Calculated properties

crystal, symmetry, case, functional, result
FeInAl2, I4/mmm, -, PBEsol+DMFT, largest lasting moment of a d shell in the paramagnet 0.645 μB; largest instantaneous moment of a d shell 1.808 μB; mass enhancement of the quasiparticles 1.661
NbRhCo2Ni2, Imm2, -, PBEsol+DMFT, largest lasting moment of a d shell in the paramagnet 0.712 μB; largest instantaneous moment of a d shell 1.748 μB; mass enhancement of the quasiparticles 1.875
RhCu5, P4/mmm, -, PBEsol+DMFT, largest lasting moment of a d shell in the paramagnet 0.201 μB; largest instantaneous moment of a d shell 1.185 μB; mass enhancement of the quasiparticles 1.174
NbZr3C2N2, Cmmm, keeping the HfZr3C2N2 lattice, PBEsol+DMFT, largest lasting moment of a d shell in the paramagnet 0.066 μB; largest instantaneous moment of a d shell 1.647 μB; mass enhancement of the quasiparticles 1.037
Y2CrN, R-3m, -, PBEsol+DMFT, largest lasting moment of a d shell in the paramagnet 4.732 μB; largest instantaneous moment of a d shell 4.766 μB
Sc2NbVO7, Cm, -, PBEsol+DMFT, largest lasting moment of a d shell in the paramagnet 1.895 μB; largest instantaneous moment of a d shell 2.151 μB
KNi2Se2, I4/mmm, pressure: 4 GPa, PBEsol+DMFT, largest lasting moment of a d shell in the paramagnet 0.211 μB; largest instantaneous moment of a d shell 1.043 μB; mass enhancement of the quasiparticles 1.641
T′-La2CuO4, I4/mmm, -, PBEsol+DMFT, largest lasting moment of a d shell in the paramagnet 0.155 μB; largest instantaneous moment of a d shell 0.729 μB; mass enhancement of the quasiparticles 1.472
Ni2P, P-62m, -, PBEsol+DMFT, largest lasting moment of a d shell in the paramagnet 0.072 μB; largest instantaneous moment of a d shell 1.004 μB; mass enhancement of the quasiparticles 1.256
TiAu5, Cmmm, pressure: 5 GPa, PBEsol+DMFT, largest lasting moment of a d shell in the paramagnet 0.640 μB; largest instantaneous moment of a d shell 1.727 μB; mass enhancement of the quasiparticles 1.431
RuPtAl2, P4/mmm, -, PBEsol+DMFT, largest lasting moment of a d shell in the paramagnet 0.014 μB; largest instantaneous moment of a d shell 1.362 μB; mass enhancement of the quasiparticles 1.062
TiIr, Pm-3m, -, PBEsol+DMFT, largest lasting moment of a d shell in the paramagnet 0.189 μB; largest instantaneous moment of a d shell 1.586 μB; mass enhancement of the quasiparticles 1.110
PtPd2, P-3m1, (0001)-plane biaxial strain: +3%, PBEsol+DMFT, largest lasting moment of a d shell in the paramagnet 0.098 μB; largest instantaneous moment of a d shell 0.733 μB; mass enhancement of the quasiparticles 1.115
GdCuMnGe2, I-4m2, -1.2% biaxial strain in the (100) plane, PBEsol+DMFT, largest lasting moment of a d shell in the paramagnet 2.894 μB; largest instantaneous moment of a d shell 3.184 μB
Co2AlGe2, P-3m1, -, PBEsol+DMFT, largest lasting moment of a d shell in the paramagnet 0.072 μB; largest instantaneous moment of a d shell 1.318 μB; mass enhancement of the quasiparticles 1.242
TiZrGe, Ima2, -, PBEsol+DMFT, largest lasting moment of a d shell in the paramagnet 0.119 μB; largest instantaneous moment of a d shell 1.638 μB